Calculations on a neutral Mg vacancy (13-fold site) in Mg5Rh2Pt [Pbam] (32-atom cell) with rev-vdW-DF2 yield a density of electronic states g(E) within roughly 0.4 eV on either side of the Fermi level of 0.372 states/eV per atom.
With r2SCAN, we obtain for the (101) facet of Ti₅WCo₄ [P4/mmm] (film 11.8 angstroms in thickness) a work function Φ of 4.13 eV.
With HSE06, we obtain for IrRh₃ [I4/mmm] a computed band gap E_g of 0.00 eV.
Calculations on O_N in Li₇AuN₂ [Cmmm] (substitution level 1/12) with HSE06 yield a substitution energy E_sub of -4.33 eV.
With AM05, we obtain for ZrNiBi [F4̄3m] a density of electronic states g(E) within roughly 0.4 eV on either side of the Fermi level of 0.686 states/eV per atom.
With r2SCAN, we obtain for the (110) facet of Mg₂Rh [I4/mmm] (film 6.7 angstroms in thickness) a surface energy per unit area of 1.45 J/m^2.
Experimentally, WN (phase not stated) has a formation enthalpy of -24 kJ/mol. Calculations on WN [Pm-3m] with rMS-RPBEl (remark: doubtful: it includes the strain energy of another functional's geometry) yield an E_form of -0.19 eV/atom.
Calculations on ordered ZnSnAs₀.₅PSb₀.₅ [P1] with r2SCAN yield a ΔE_mix vs. C2 Zn₂Sn₂As₃Sb and C2 Zn₂Sn₂P₃Sb of -2.586 meV/atom.
Calculations on the (001) facet of InCrO₃ [Pnma] (film 10.3 angstroms in thickness) with PBEsol (remark: not the ground state) yield a maximum spin magnetic moment on a single atom of 2.446 μB.
Calculations on In substituting for V in UV2O6 [P-31m] (1 in 6) with PBEsol yield an a of 5.009 Å, a unit cell dimension c of 4.776 Å, a mean distance between the dopant and its 6 nearest neighbours of 2.136 Å and a change in cell volume per atom of 2.672 %.
With SOGGA, we obtain for Al_Ga⁰ in BaZnGa₂Al [I4̄m2] (25-atom cell, chemical potentials of the pure elements) (remark: doubtful: it includes the strain energy of another functional's geometry) a formation energy E_f of 0.42 eV.
Calculations on Ir₇NiSn₂Ge₂ [Cm] with r2SCAN yield an average volume per atom of 15.1 Å3/atom.
With r2SCAN, we obtain for Baᵢ⁰ in BaSrGeO₄ [P2₁/m] (calculated in a cell of 28 atoms) a computed widest band gap in the vicinity of the Fermi level of 3.092 eV and a computed HOMO-LUMO gap of 3.092 eV.
Calculations on Co₂ZrSi₂ [I4/mmm] with r2SCAN+rVV10+SOC yield a density of electronic states g(E) within roughly 0.4 eV on either side of the Fermi level of 0.485 states/eV per atom.
With vdW-DF-cx, we obtain for the (101) surface of BaSc2As2 [I4/mmm] (12.5 Å film) a work function Φ of 2.85 eV.
With r2SCAN, we obtain for the (001) facet of Pd₄Cu₃Sn₂ [C2/m] (film 15.9 angstroms in thickness) a work function Φ of 4.41 eV.